Simulation summary

| compound | space group | system | theory | remark | result |
|---|---|---|---|---|---|
| GaLiSTe | #24 | - | r2SCAN | - | energy of formation -0.94 eV per atom |
| CaMn2As2 | P-3m1 | - | PET-OMat-S (machine-learned potential) | not the ground state | energy of formation -0.47 eV per atom |
| Co2Cu2Ti | #139 | - | PBEsol | doubtful: the cell is unstable against strain in DFT | elastic constant C11 166.0 GPa; elastic constant C12 216.4 GPa; elastic constant C13 149.3 GPa; elastic constant C33 244.5 GPa; elastic constant C44 104.6 GPa |
| RbNaCu2Se2 | P-3m1 | - | PBEsol | without LO-TO splitting | top optical phonon 201 cm⁻¹ |
| AuCu3Mg2 | #166 | - | r2SCAN | - | density of states within about 0.2 eV of the Fermi level 0.414 states/eV per atom; Drude plasma energy (mean over directions) 6.769 eV; Drude plasma energy (in the basal plane) 6.844 eV; Drude plasma energy (along c) 6.617 eV; resistivity times mean free path, ρλ (mean over directions) 9.268 10⁻¹⁶ Ω m²; resistivity times mean free path, ρλ (in the basal plane) 9.237 10⁻¹⁶ Ω m² |
| ZrAgGa2 | P4/mmm | - | PBEsol+SOC | doubtful | mean Fermi velocity 6.227 10⁵ m/s |
| Ag2MgS4Sn | #111 | under biaxial strain of -3% in the (001) plane | HSE06 | - | strain normal to the (001) plane 3.909 % |
| Ni2PtSe6 | #148 | - | r2SCAN+rVV10 | - | density of states within about 0.4 eV of the Fermi level 0.396 states/eV per atom; energy of mixing from NiSe2 and PtSe2 in the P-3m1 structure 8.610 meV/atom |
| CoAlSi | F-43m | - | r2SCAN | - | lattice constant a 5.454 Å; density 4.667 g/cm³; mean distance to the nearest neighbour 2.362 Å |
| manganese tetrathiomolybdate (MnMoS4) | #10 | - | rVV10 | doubtful | volume 18.6 Å³ per atom |
| GaInO6Sc2 | #164 | external pressure of 6 GPa | PBEsol | without LO-TO splitting | top optical phonon 685 cm⁻¹ |
| zinc aluminate spinel | #227 | -2.25% uniaxial deformation along [110], cell otherwise fixed | HSE06 | - | lowest optical phonon at the zone centre (negative if imaginary) 196.6 cm⁻¹ |